According to vdW-DF-cx, a Br_{Cl} center in lithium chloride (LiCl) (space group #156) (1 in 18) (remark: doubtful: it includes the strain energy of another functional's geometry) has a substitution energy E_sub of 0.45 eV.
At the DFT (LDA) level, a (100) slab of yttrium scandium indium nitride Y2ScInN4 (space group #119) (12.0 Å film) shows a computed minimum direct energy gap of 1.097 eV.
According to DFT-PBE, a Sc_{Ta} center in ditantalum silicide (Ta2Si) (space group #140) (1 in 16) has a substitution energy E_sub of 0.00 eV.
According to DFT (LDA), Ti2PtAu (space group P4/mmm) has an electronic DOS in a window of about ±0.4 eV centered on the Fermi energy of 1.107 states/eV per atom.
At the Stillinger-Weber (force field) level, the mercury zinc selenide HgZnSe2 (space group #156) shows a bulk elastic modulus of 59 GPa.
According to DFT-PBE, a P_{C} center (site 6 of 6) in GeSi5C6 (space group #156) (1 in 24) has a substitution energy E_sub of 2.38 eV.
According to DFT-PBEsol, a freestanding sheet of Al3Ga5Te4Se2S2 has a mixing enthalpy ΔH_mix with respect to Ga4Te2SeS and Al4Te2SeS in the same 2D structure of -6.217 meV atom⁻¹.
According to MACE-MPA-0+D3(BJ) (machine-learned potential), a B_{Si} center in disilicon dinitride oxide (Si2N2O) (space group #36) (1 in 12) has a substitution energy E_sub of 1.61 eV.
According to PET-OMAD-S (machine-learned potential), WSiC2 (space group R3m) has a modulus of rigidity (Hill average) of 82.80 GPa, an E_Hill of 221.7 GPa, an elastic stiffness coefficient c11 of 354.7 GPa, an elastic stiffness coefficient c12 of 144.6 GPa, an elastic stiffness coefficient c13 of 157.0 GPa and an elastic stiffness coefficient c33 of 450.9 GPa.
According to DFT (LDA), a (010) slab of cobalt nickel germanide CoNiGe2 (space group #26) (5.9 Å film) has a work function φ of 4.42 eV.
According to rigid-ion Morse (force field), the (001) surface of ZrTiO4 (space group P2/c) (5.1 Å film) has a specific surface energy of 1.44 J m⁻².
According to DFT-r2SCAN, a (100) slab of Ni-Zn-Al compound NiZnAl4 (space group #97) (6.0 Å film) has a work function φ of 4.44 eV.
According to MACE-MPA-0 (machine-learned potential), Sn2SiGeO8 (space group #71) has an average volume per atom of 10.7 A^3/atom.
At the MACE-MPA-0 (machine-learned potential) level, a Ni2SbTe2(11-20) slab (space group #194) (3.9 Å film) shows a specific surface energy of 0.57 J m⁻².
At the DFT-PBEsol level, In substituting for Cd (site 2 of 2) in MgCd4O5 (space group C2/m) (1 in 12) shows a substitution energy E_sub of -0.86 eV.
According to PET-OMAD-S (machine-learned potential), Si3C2Ge (space group #20) has an average volume per atom of 13.2 A^3/atom.
According to DFT-r2SCAN, La3Te2S (space group #139) has an electronic DOS in a window of about ±0.4 eV centered on the Fermi energy of 0.559 states/eV per atom, a modulus of rigidity (Hill average) of 29.41 GPa, an E_Hill of 75.94 GPa, an elastic stiffness coefficient c11 of 98.95 GPa, an elastic stiffness coefficient c12 of 61.90 GPa and an elastic stiffness coefficient c13 of 27.66 GPa.
According to rSCAN, the magnesium cadmium zinc oxide MgCdZnO3 (space group #8) (remark: doubtful: it includes the strain energy of another functional's geometry) has a formation energy per atom of -1.91 eV atom⁻¹.
At the PBE+D3(BJ) level, a sheet of InGaO2 (space group R3m) (3 layers) shows a cleavage energy of 0.49 J m⁻².
According to DFT-PBE, a (11-20) slab of cadmium tin telluride CdSnTe2 (space group #166) (8.9 Å film) has an electron affinity χ of 4.24 eV.
According to PBE0@PBE, the cesium rubidium hydride CsRb3H4 (space group #221) has a computed largest spacing between adjacent energy levels near the Fermi level of 4.108 eV and a computed highest occupied to lowest unoccupied eigenvalue gap of 4.108 eV.
According to GFN1-xTB (tight binding), a P_{S} center (site 2 of 3) in lithium titanium sulfide LiTi3S6 (space group #164) (1 in 18) has an electronic DOS in a window of about ±0.4 eV centered on the Fermi energy of 0.993 states/eV per atom.
According to MS2, I substituting for S in a sheet of Ge4SSe3 (1 in 4) (remark: doubtful: it includes the strain energy of another functional's geometry) has a substitution energy E_sub of 1.01 eV.
At the DFT (LDA) level, a Vac_{Se}^0 center (next to 3 Ti) in titanium tin selenide TiSnSe4 (space group #164) (24-atom cell, from the pure elements) (remark: doubtful: it includes the strain energy of another functional's geometry) shows an E_form of 2.57 eV.